According to r²SCAN+rVV10, a Pca2_1 Hf<sub>0.5</sub>Zr<sub>0.5</sub>O<sub>2</sub> (111) slab in vacuum (5 cation layers) (c-axis polarization, plane-by-plane Hf/Zr alternation, 2 extra F⁻ on the + surface and as many F in place of O on the − surface per 45 Å² cell) (remark: not checked against measurements; includes the effect of the field from its faces' net charge; it may have no barrier to the lower form; only metastable) has an excess normal force per unit width per face along the 7.14 Å cell edge (positive in tension) of 4.25 N/m, a half the slab's total excess 2D stress perpendicular to the 7.14 Å lattice vector (tensile positive) of 2.64 N/m and an excess shear stress per face along the 7.14 Å cell edge (absolute value) of 1.51 N/m.